Simulation summary

crystal, symmetry, functional, "calculated smallest vertical gap relative to the band gap E_g, both from DD-RSH-CAM [eV]"
CdGeN2, I-42d, DD-RSH-CAM with spin-orbit coupling, 0.00